Simulation summary

1. Mn2O(PO4) in #62: HSE computed energy band gap 2.54 eV
2. LaY2Ir7Cu2 in #166: r²SCAN cell volume per atom 17.3 A^3/atom
3. Hg2O2HBr in #65: r²SCAN electron effective mass along a 0.25 m_0, electron m* (∥ b) 0.26 m_0, electron effective mass along the c axis 0.61 m_0
4. Co2FeAl in P4/mmm: r²SCAN magnetization 1.32 T, spin polarization P at the Fermi energy 55 %; vs experiment: Co2FeAl (Fm-3m): saturation magnetisation 1.23 T (bulk)
5. Sc3PdAu2In3 in #189: r²SCAN B_0 105 GPa
6. NiPtZnIn in #216: r²SCAN occupation n_3d per Ni atom 9.0, centroid of the occupied Ni 3d PDOS (E_F = 0) -1.51 eV, occupation n_5d per Pt atom 9.2, centroid of the occupied Pt 5d PDOS (E_F = 0) -3.75 eV, occupation n_3d per Zn atom 10, centroid of the occupied Zn 3d PDOS (E_F = 0) -7.58 eV
7. ordered Ba2.5Sr0.5Bi2 in #12: r2SCAN+rVV10 density of states at the Fermi level 0.066 per eV per atom
8. SrPd5P2 in #71: r²SCAN cell volume per atom 17.1 A^3/atom